Task: estimate the HSE03 result for the (11$\bar{2}$0) face of InCdPS [#160] (4.1 Å film).
Answer: theoretical E$_{gap}$ 2.67 eV

Q: What does GGA-PBEsol give for the (10-11) surface of TaCo6Ge6 [P6/mmm] (3.7 Å film)?
A: The theoretical E$_{gap}$ is 0.00 eV.

Q: What does HSE give for L12 Fe3Pd [Pm-3m]?
A: The theoretical E$_{gap}$ is 0.00 eV.

Q: What does r2SCAN+D3(BJ) give for Ga$_6$InAlTe$_4$Se$_4$ [#1]?
A: The theoretical E$_{gap}$ is 0.76 eV.

Task: estimate the GGA-PBEsol result for the (110) face of ZnRhSb [#216] (4.3 Å film).
Answer: theoretical E$_{gap}$ 0.00 eV

Q: What does r²SCAN give for the (010) face of NiY$_2$P [#38] (11.6 Å film)?
A: The theoretical E$_{gap}$ is 0.00 eV.

Q: What does HSE06@PBE give for the (11$\bar{2}$0) face of CdPbSTe [#160] (8.4 Å film)?
A: The theoretical E$_{gap}$ is 1.78 eV.

Q: What does HSE12s give for the (001) face of TaBa$_2$N$_3$ [#15] (19.7 Å film)?
A: The theoretical E$_{gap}$ is 2.85 eV.

Q: What does HSE give for the (100) surface of KCaAs [P4/nmm] (10.1 Å film)?
A: The theoretical E$_{gap}$ is 1.51 eV.

Task: estimate the HSE result for Al$_2$GaIn$_3$AsP$_5$ [#8].
Answer: theoretical E$_{gap}$ 2.09 eV

Q: What does r²SCAN give for the (11-20) surface of HfAuAl [P63/mmc] (8.9 Å film)?
A: The theoretical E$_{gap}$ is 0.00 eV.

Q: What does HSE give for the (010) surface of AuSn3Sb [P21/c] (4.5 Å film)?
A: The theoretical E$_{gap}$ is 0.00 eV.